compound; space group; functional; result
matlockite-type SrFI; -; HSE06@PBE; theoretical energy gap 5.48 eV
TiW2; I4/mmm; DFT-PBEsol; ΔHf -0.06 eV per atom